reaction MoCp(CO)2(NO)* → MoCp(CO)2* + NO* on Mo(110) precovered with 1.1 (Cp) per nm², 1.75 nm² cell by harmonic transition-state theory on rev-vdW-DF2 (remark: this method missed its lab check on clean surfaces' barriers; it may split as it lands; only an estimate, as no saddle converged; may be too fast, as any rise to the separated fragments isn't counted) → log10 of the forward rate constant in s⁻¹ at 200 °C 7.6, log10 of the forward rate constant in s⁻¹ at 300 °C 8.6, log10 of the forward rate constant in s⁻¹ at 400 °C 9.3
reaction Ru(dmpd)* + H* → Ru* + Hdmpd* on Ru(10-15), Hdmpd: 2,4-dimethyl-1,3-pentadiene, dmpd: 2,4-dimethylpentadienyl by harmonic transition-state theory on rev-vdW-DF2 (remark: this method missed its lab check on barriers; the saddle is only one stage's, and another may be higher; DFT didn't follow the whole path) → log10 of the forward rate constant in site⁻¹ s⁻¹ at 200 °C and unit coverages -2.1, log10 of the forward rate constant in site⁻¹ s⁻¹ at 300 °C and unit coverages 0.4, log10 of the forward rate constant in site⁻¹ s⁻¹ at 400 °C and unit coverages 2.2, base-10 logarithm of the per-site reverse rate constant in s⁻¹ at 300 °C and unit coverages 4.5
reaction RhO(Cp)* → Rh(Cp)* + O* on Rh(111) by harmonic transition-state theory on RPBE//rev-vdW-DF2 → log10 of the forward rate constant in s⁻¹ at 200 °C 12.0, log10 of the forward rate constant in s⁻¹ at 300 °C 12.1, log10 of the forward rate constant in s⁻¹ at 400 °C 12.3, base-10 logarithm of the per-site reverse rate constant in s⁻¹ at 300 °C and unit coverages 8.7
the reaction CCHCHCCCH2CH2CO* → CH2CH2CCCHCHC* + CO* on Ir(211) by harmonic transition-state theory on optB88-vdW//rev-vdW-DF2 (remark: the same calculation in rev-vdW-DF2 missed its lab check on barriers) → log10 of the forward rate constant in s⁻¹ at 200 °C 5.7, log10 of the forward rate constant in s⁻¹ at 300 °C 7.1, log10 of the forward rate constant in s⁻¹ at 400 °C 8.1, base-10 logarithm of the per-site reverse rate constant in s⁻¹ at 300 °C and unit coverages 1.6
reaction TiCpCl* → Ti(Cp)* + Cl* on Si-terminated C49-TiSi2(021) (axes a < c < b) by harmonic transition-state theory on r2SCAN+rVV10//rev-vdW-DF2 (remark: the same calculation in rev-vdW-DF2 missed its lab check on barriers; the surface itself rearranges; the saddle has no imaginary mode on a rigid slab; the barrier may be far too high, as the path may not begin at the reactant's lowest pose) → log10 of the forward rate constant in s⁻¹ at 200 °C 5.6, log10 of the forward rate constant in s⁻¹ at 300 °C 6.9, log10 of the forward rate constant in s⁻¹ at 400 °C 7.8
SiIN(CH₃)₂(ads) → SiN(CH₃)₂(ads) + I(ads) on Si-terminated tetragonal WSi₂(112) by harmonic transition-state theory on optB88-vdW//rev-vdW-DF2 (remark: the same calculation in rev-vdW-DF2 missed its lab check on barriers) → log10 of the forward rate constant in s⁻¹ at 200 °C 11.2, log10 of the forward rate constant in s⁻¹ at 300 °C 11.4, log10 of the forward rate constant in s⁻¹ at 400 °C 11.5, base-10 logarithm of the per-site reverse rate constant in s⁻¹ at 300 °C and unit coverages 9.3